First-principles data

formula & space group & case & functional & IP [eV] \\
\hline
Cu$_{2}$SiS$_{2}$Se & Imm2, #44 & (010) surface, 5.5 Å thin film & vdW-DF-cx & 4.81 \\